First-principles data

We ran r2SCAN on the carbon–magnesium complex (CSi–MgSi) in α-quartz silica (P3221, No. 154) (charge -2) and found that its Bader partial charge q on one silicon atom lying 3.9 Å from the defect center is 3.21 e, its Bader partial charge q on one oxygen atom lying 4.2 Å from the defect center is -1.62 e and its Bader partial charge q on one silicon atom lying 4.5 Å from the defect center is 3.20 e.

When the gas-phase dissociative ionization e⁻ + InH(OMe) → InH⁺ + OCH3 + 2 e⁻ is calculated with B2GP-PLYP-D3(BJ)//ωB97X-D3(BJ) (remark: not checked against measurements), the thermodynamic threshold energy at 0 K is 9.78 eV.

We ran PBEsol ΔSCF on r2SCAN+rVV10 geometries on a surface Ti atom (bonded to 8 Si, and to Cl of the adsorbate; level with the adsorbate-free surface's top heavy atom; one of 3 alike) beside reacted SiCl4 (split into Cl3Si (on Si and Ti) and Cl (on Ti)) on bare C54-TiSi2(001) (coverage 0.64 per nm²) (remark: its lab check passed, but had no case like this; the thin slab distorts; the surface is metastable, as it has a lower form; its calibration, in a metal, may not carry over; other products may be lower) and found that its binding energy of the Ti 2p3/2 photoemission line (zero at the Fermi level, calibrated using one measured line) is 453.85 eV.

When the gas-phase reaction Ga(C5Me5) → Ga + C5Me5 is calculated with ωB97M-V//PBE0-D3(BJ) (remark: not checked against measurements), the bond dissociation enthalpy at 298 K is 321.9 kJ mol⁻¹, the G(products) − G(reactants) at 298 K and 1 bar is 274 kJ mol⁻¹, the G(products) − G(reactants) at 500 K and 1 bar is 242 kJ mol⁻¹ and the G(products) − G(reactants) at 700 K and 1 bar is 209 kJ mol⁻¹.

We ran HSE06-D3(BJ)//r2SCAN+rVV10 on the reaction HfCl4 → HfCl3* + Cl* on HfO2(-111) (monoclinic, hydroxylated, terminal OH 2.3/nm², bridging OH 2.3/nm²) (1.31 nm² cell) (remark: r2SCAN+rVV10 missed its lab check on barriers; a higher saddle may lie on the way; other bonds change too) and found that its activation barrier from the adsorbed state is 0.35 eV and its transition-state energy relative to the separated reactants is -2.88 eV.

When Al,F-codoped polar orthorhombic ZrO2 (Pca2₁) with Al on 3.12% of cation sites and F on 1.56% of anion sites (stress-free, one quasi-random Zr31AlO63F cell, lowest unconstrained path found for polarization reversal in 32 formula units) is calculated with r2SCAN (remark: not checked against measurements), the ferroelectric switching barrier is 30.8 meV per formula unit.

We ran RPBE//r2SCAN+rVV10 on the reaction SiH4(g) → SiH3* + H* (dissociative adsorption; SiH3 goes to the Al adatom and H to the Al rest atom) at an adatom and the nearest rest atom (bare Al and bare Al) on AlN(0001)-2x2 (clean, with Al adatoms) (1.00 nm² cell) (remark: r2SCAN+rVV10 missed its lab check on barriers; other bonds change too) and found that its activation barrier (from an intermediate) is 0.42 eV and its transition-state energy relative to the separated reactants is 0.17 eV.

We ran transition-state theory on optB88-vdW//r2SCAN+rVV10 on MoOF4 adsorbed on a full inhibitor layer of acetylacetone (enol) (bound by Hacac → C5H7O2* + ½ H2; 3.3 per nm²) on Mo (110), bare (1.54 nm² cell) (remark: not checked against measurements; each molecule is taken to wait as the bound ion; the adsorbed precursor is ionized, so this holds only at about one per cell; with estimated vibrations) and found that its k_B T² d ln k_des/dT for molecular desorption at 400 °C is 1.13 eV, its log10(k_des/s⁻¹) for molecular desorption at 250 °C is 5.0, its log10(k_des/s⁻¹) for molecular desorption at 400 °C is 7.5 and its log10(k_des/s⁻¹) for molecular desorption at 550 °C is 9.0.